{"formula": "InGa6As6Sb", "sg": "R3m", "case": "at 4 GPa", "xc": "GFN1-xTB (tight binding)", "volume [Å³/atom]": 23.4}
{"formula": "Rb2O", "sg": "#166", "xc": "DFT (PBEsol)", "remark": "doubtful", "Poisson's ratio (Hill average)": 0.255}
{"formula": "NiPd6Co2", "sg": "#69", "case": "(001)-plane biaxial strain: +0.75%", "xc": "r2SCAN meta-GGA", "lattice constant a [Å]": 3.865, "lattice constant b [Å]": 11.32, "lattice constant c [Å]": 11.42, "density [g/cm³]": 10.83, "mean distance to the nearest neighbour [Å]": 2.608, "shortest distance from Pd to its first shell of neighbours [Å]": 2.605}
{"formula": "wurtzite MgTe", "sg": "#186", "case": "-4.5% axial strain in the [11-20] direction", "xc": "HSE06 hybrid DFT", "calculated band gap [eV]": 3.13, "experiment": "unstrained MgTe (β, wurtzite, P63mc): band gap 3.49 eV (direct)"}
{"formula": "MoW3O12", "sg": "#25", "xc": "LAK", "remark": "doubtful: it includes the strain energy of another functional's geometry", "formation energy [eV/atom]": -2.34}
{"formula": "Pb3SSe2", "sg": "#164", "case": "(0001)-plane biaxial strain: -1.5%", "xc": "r2SCAN meta-GGA", "volume [Å³/atom]": 28.1}
{"formula": "FeC4O4", "sg": "#72", "case": "ε = +2% along [100], all other strain components zero", "xc": "r2SCAN+rVV10", "mean distance to the nearest neighbour [Å]": 1.223, "shortest distance from O to its first shell of neighbours [Å]": 1.151, "longest distance from O to its first shell of neighbours [Å]": 1.152}
{"formula": "Ti2KCsO12I2", "sg": "#5", "xc": "HSE06 hybrid DFT", "calculated band gap [eV]": 3.80}